First-principles data

tetragonal CdAuBaGe$_2$ (I-4m2, no. 119) / DFT (PBEsol) / elastic constant C$_{33}$: 98.91 GPa / elastic constant C$_{44}$: 41.87 GPa / free-carrier plasma energy averaged over all directions: 4.519 eV / ħω_p,ab: 4.478 eV / c-axis Drude plasma frequency: 4.601 eV / orientationally averaged ρλ figure of merit: 19.70 10⁻¹⁶ Ω m²
rhombohedral Pt$_2$PdSb$_2$ (R-3m, no. 166) / AM05 / elastic constant C$_{33}$: 209.1 GPa / elastic constant C$_{44}$: 52.05 GPa / Poisson's ratio (Hill): 0.408 / aggregate compressional wave velocity V$_P$: 3.742 km s⁻¹ / polycrystalline shear wave velocity: 1.478 km s⁻¹ / θ$_D$ from the mean sound velocity: 184.7 K
HfZrNb2Ge2 (I4mm) / DFT (PBEsol) / elastic constant C$_{33}$: 319.7 GPa / elastic constant C$_{44}$: 79.70 GPa / Poisson's ratio (Hill): 0.320
Ti2IrAl3 (R-3m) / DFT (PBEsol) / elastic constant C$_{33}$: 324.9 GPa / elastic constant C$_{44}$: 110.8 GPa / Poisson's ratio (Hill): 0.233 / aggregate compressional wave velocity V$_P$: 6.605 km s⁻¹ / polycrystalline shear wave velocity: 3.897 km s⁻¹ / θ$_D$ from the mean sound velocity: 518.8 K
tetragonal SnAlMn (I4mm, no. 107) / BEEF-vdW / elastic constant C$_{33}$: 174.1 GPa / elastic constant C$_{44}$: 108.3 GPa / Poisson's ratio (Hill): 0.222 / aggregate compressional wave velocity V$_P$: 5.717 km s⁻¹ / polycrystalline shear wave velocity: 3.418 km s⁻¹ / θ$_D$ from the mean sound velocity: 449.9 K
tetragonal CdNiYSi$_2$ (I-4m2, no. 119) / DFT (PBEsol) / elastic constant C$_{33}$: 212.2 GPa / elastic constant C$_{44}$: 70.22 GPa / Poisson's ratio (Hill): 0.276 / aggregate compressional wave velocity V$_P$: 5.643 km s⁻¹ / polycrystalline shear wave velocity: 3.138 km s⁻¹ / θ$_D$ from the mean sound velocity: 406.3 K
tetragonal Al$_2$Ru$_3$Mo (P4/mmm, no. 123) / HSE06 hybrid DFT / elastic constant C$_{33}$: 422.4 GPa / elastic constant C$_{44}$: 126.3 GPa / Poisson's ratio (Hill): 0.299 / aggregate compressional wave velocity V$_P$: 6.580 km s⁻¹ / polycrystalline shear wave velocity: 3.524 km s⁻¹ / θ$_D$ from the mean sound velocity: 490.9 K
rhombohedral InScSe$_2$ (R3m, no. 160) / DFT (PBEsol) / elastic constant C$_{33}$: 99.45 GPa / elastic constant C$_{44}$: 24.05 GPa / Poisson's ratio (Hill): 0.262 / aggregate compressional wave velocity V$_P$: 3.845 km s⁻¹ / polycrystalline shear wave velocity: 2.183 km s⁻¹ / θ$_D$ from the mean sound velocity: 249.7 K
tetragonal GaPd$_6$Y (P4/mmm, no. 123) / DFT (PBEsol) / elastic constant C$_{33}$: 203.5 GPa / elastic constant C$_{44}$: 81.99 GPa / Poisson's ratio (Hill): 0.356 / aggregate compressional wave velocity V$_P$: 4.678 km s⁻¹ / polycrystalline shear wave velocity: 2.212 km s⁻¹ / θ$_D$ from the mean sound velocity: 296.8 K
trigonal ordered SnS0.5Se0.5Te (P3m1) / HSE06+D3(BJ) / elastic constant C$_{33}$: 42.67 GPa / elastic constant C$_{44}$: 17.76 GPa / Poisson's ratio (Hill): 0.270
MgGa2Se4 (P-42m) / HISS / elastic constant C$_{33}$: 58.40 GPa / elastic constant C$_{44}$: 25.67 GPa / Poisson's ratio (Hill): 0.279 / aggregate compressional wave velocity V$_P$: 4.086 km s⁻¹ / polycrystalline shear wave velocity: 2.261 km s⁻¹ / θ$_D$ from the mean sound velocity: 255.9 K
GeSb2Se2Te2 (R-3m) / DFT (PBEsol) / elastic constant C$_{33}$: 85.44 GPa / elastic constant C$_{44}$: 55.36 GPa / Poisson's ratio (Hill): 0.251 / aggregate compressional wave velocity V$_P$: 3.931 km s⁻¹ / polycrystalline shear wave velocity: 2.267 km s⁻¹ / θ$_D$ from the mean sound velocity: 251.9 K